Computed values

We ran r2SCAN on the (10-10) facet of PdNiGe in P-62m (21.5 Å thick) and found that its average nearest-neighbor distance is 2.404 angstrom, its slab thickness between the outermost nuclei is 20.14 angstrom and its shortest nearest-neighbor distance is 2.319 angstrom.

When the (100) surface of Zr2PtNi2 in P4/mbm (10.3 Å film) is calculated with PBEsol, the workfunction is 3.75 eV.

We ran HSE06 on the (100) facet of Pb3Sn2SeTe4 in I4/mmm (8.9 Å thick) and found that its ionization potential is 4.70 eV.

We ran PBEsol on AlMgZnSbO6 in R3 and found that its m_e* is 0.30 m₀.

We ran r2SCAN on HfZrNb2N4 in P3m1 and found that its mean density of states in a window of roughly ±0.2 eV centred on E_F is 0.267 states/eV per atom.

When Sr3Co2O4Cl2 in I4/mmm is calculated with HSE06, the net magnetic moment μ is 0.49 μB per atom.

We ran r2SCAN on a neutral S-on-Te antisite (site 1 of 4) in Pb5SnS2Te4 in Pm (24-atom cell, from the pure elements) and found that its ΔE_f is -0.24 eV.

We ran HSE03 on the (010) facet of Fr2Na3I5 in C2/m (9.9 Å thick) and found that its calculated E_g (direct) is 3.661 eV.

We ran PBEsol on a neutral vacancy on the In sublattice in LiPtIn2 in Fm-3m (32-atom supercell, referenced to the pure elements) (remark: doubtful) and found that its ΔE_f is 0.47 eV.

We ran r2SCAN+D3(BJ) on the (110) surface of K3NbSe2Te2 in Fmm2 (16.2 Å film) and found that its calculated E_g (direct) is 1.626 eV.

When the (101) facet of TiCuSn4 in P4/mcc (8.4 Å thick) is calculated with PBEsol, the mean density of states in a window of roughly ±0.2 eV centred on E_F is 0.774 states/eV per atom.

We ran mBEEF on the (001) facet of Ti2Cr2C3 in C2/m (14.4 Å thick) (remark: doubtful: the cells may be in different spin or electronic states, so their differences needn't come from the stated change) and found that its mean density of states in a window of roughly ±0.2 eV centred on E_F is 0.466 states/eV per atom.

When a neutral vacancy on the Mo sublattice in MoPt3Ni3 in P63/m (28-atom simulation cell) is calculated with optPBE-vdW, the mean density of states in a window of roughly ±0.4 eV centred on E_F is 1.305 states/eV per atom.

We ran MVS on a (100)-oriented film of TiIrAl2 (roughly 8 Å in thickness, outermost Al sites occupied by Pt) and found that its workfunction is 4.49 eV.

We ran HSE06 on Pd2CoNi3Sn8 in P1 and found that its formation enthalpy is -0.28 eV/atom.

When the (11-20) facet of BaAlSnH in P3m1 (9.1 Å thick) is calculated with vdW-DF-cx, the ionization potential is 3.91 eV.